Simulation summary

| crystal | case | method | remark | result |
|---|---|---|---|---|
| Zr-doped InGaZnO4 (R3m, 4% of Zn sites, 4.9×10²⁰ cm⁻³) | crystalline, Ga and Zn in distinct layers, ordered neutral dopants, lattice constants fixed at pristine r2SCAN values, SOC neglected | TASK on r²SCAN geometries | not checked against measurements | VBM energy of the doped crystal relative to the pristine VBM, after alignment at the host cores -0.038 eV; retained spectral weight at the valence band maximum (VBM) 84 %; percentage contribution of zirconium to the valence band maximum (VBM) 0.1 %; doping-induced conduction band edge shift (aligned at the host cores) -0.061 eV; unfolded spectral weight of the conduction band minimum 99 %; Zr-projected weight of the conduction-band edge 0.2 % |
| Sn-doped InAlP2 (P-4m2, 6.25% of Al sites substituted, 6.8×10²⁰ cm⁻³) | ordered alloy, neutral dopants in a periodic supercell, undoped r2SCAN lattice parameters, without SOC | LAK on r²SCAN geometries | not checked against measurements | VBM energy of the doped crystal relative to the pristine VBM, after alignment at the host cores -0.022 eV; retained spectral weight at the valence band maximum (VBM) 99 %; percentage contribution of tin to the valence band maximum (VBM) 0.5 %; spin splitting at the top of the valence band (E_minority − E_majority) 0.016 eV; doping-induced conduction band edge shift (aligned at the host cores) -0.032 eV; unfolded spectral weight of the conduction band minimum 99 % |